DFT results

Hf2TiVN [P4/mmm] by hybrid DFT (HSE06) -> ΔHf -0.69 eV atom⁻¹
rhombohedral Rb2AuI [R3m] by PET-OMat-S (machine-learned potential) -> volume per atom 49.0 Å^3/atom
trigonal YSc3C2Se2 [P3m1] by SevenNet-0 (machine-learned potential) -> volume per atom 17.3 Å^3/atom
trigonal CuGaSe2 [P3m1], same cell size and shape as CuInSe2 by DFT (PBEsol) -> D(E) averaged from about 0.2 eV below to about 0.2 eV above EF 0.221 states/eV per atom
monoclinic ordered Ca2Sn0.5Ge0.5P2 [Cm] by SCAN (remark: doubtful: it includes the strain energy of another functional's geometry) -> ΔHf -0.90 eV atom⁻¹
CsGaAsH [P3m1] by DFT (r2SCAN) -> CBM effective mass 0.10 m_0
tetragonal Zr4PtGa [I422] by PET-OMat-S (machine-learned potential) -> elastic stiffness coefficient c44 38.22 GPa, Voigt-Reuss-Hill Poisson ratio ν_VRH 0.385, longitudinal sound velocity vl (polycrystalline) 4.134 km s⁻¹, speed of sound (shear waves, polycrystal) 1.788 km s⁻¹, θD from the mean sound velocity 219.9 K
LaFAt2 [R3m] by HSE06+D3(BJ) -> volume per atom 31.1 Å^3/atom
cubic Sc5AgSe8 [F-43m] by DFT (LDA) -> volume per atom 23.9 Å^3/atom
InGaAl2P4 [Cm], -4.5% biaxial strain in the (001) plane by PBE0 -> computed E_gap 2.33 eV
tetragonal AgCu2AsTe4 [I-42m], +0.8% biaxial strain parallel to (001) by hybrid DFT (HSE06) (remark: doubtful) -> computed lowest direct bandgap 0.287 eV
monoclinic ordered Sc0.5Al0.25Ga0.25N [C2/m], +2.4% biaxial strain parallel to (001) by DFT (LDA) -> strain energy per atom 12.95 meV per atom, average of the two in-plane principal stresses (tension taken as positive) 8.385 GPa
cubic Cs2KLaF6 [Fm-3m] by DFT (r2SCAN) -> volume per atom 22.8 Å^3/atom
CsRb2InBr4 [P2/m] by DFT (LDA) -> computed E_gap 3.04 eV
orthorhombic TaWPd6 [Cmmm] by PET-OMat-S (machine-learned potential) -> speed of sound (shear waves, polycrystal) 2.419 km s⁻¹, θD from the mean sound velocity 325.2 K
tetragonal CsAgMgTe2 [I-4m2] by PBEsol+D3(BJ)-ATM -> static dielectric constant κ 10.0
monoclinic Ta2Nb2Au [C2/m] by DFT (r2SCAN) -> D(E) averaged from about 0.4 eV below to about 0.4 eV above EF 0.866 states/eV per atom, max. Γ phonon freq. (computed cell) 222.1 cm⁻¹, excess enthalpy over a mechanical mixture of I4/m Ta4Au and I4/m Nb4Au -0.595 meV per atom
rhombohedral Ba2AuCu2 [R-3m] by SOGGA -> ΔHf -0.13 eV atom⁻¹
cubic VIrSn [F-43m] by hybrid DFT (HSE06) -> volume per atom 18.3 Å^3/atom
trigonal BaSrSeSO8 [P3m1], -1% biaxial strain parallel to (10-10) by DFT (r2SCAN) (remark: without LO-TO splitting) -> highest optical phonon frequency at Γ 1162 cm⁻¹
CdHgZn2S4 [P-42m] by hybrid DFT (HSE06) -> volume per atom 22.7 Å^3/atom
tetragonal ordered Cs0.5RbK0.5S [P-4m2] by SevenNet-l3i5+D3(BJ) (machine-learned potential) -> θD from the mean sound velocity 141.7 K
Ba2LaAsO6 [Fm-3m] by DFT (PBEsol) (remark: doubtful) -> hole eff. mass (directional harmonic avg.) 1.642 m_0
orthorhombic Cu2SiS3 [Cmc21], -3% biaxial strain parallel to (001) by DFT (PBEsol) -> strain energy per atom 18.06 meV per atom, average of the two in-plane principal stresses (tension taken as positive) -5.762 GPa